Simulation summary

crystal & case & functional & remark & result \\
\hline
pristine Cu(111) after an uptake of 18.2 N atoms nm⁻² & recoil ejection of N from the surface, outward normal impulse on an outermost nitrogen atom bound to the surface via 4 copper neighbors, 0.66 nm² simulation cell at 0 K & r²SCAN & - & mean N–Cu anchoring bond length, pre-kick 1.88 Å; Bader charge on the kicked N atom before the kick -1.13 e; mean Bader charge on the bonded Cu neighbors before the kick 0.50 e \\
reaction MoH2Cp2* → MoHCp2* + H* on Mo(110) precovered with 4.6 NH per nm² & surface cell area 1.75 nm² & r2SCAN+rVV10//rev-vdW-DF2 & the same calculation in rev-vdW-DF2 missed its lab check on clean surfaces' barriers & ΔE$_{a}$,app (covered − clean), with gas-phase reference states 0.72 eV \\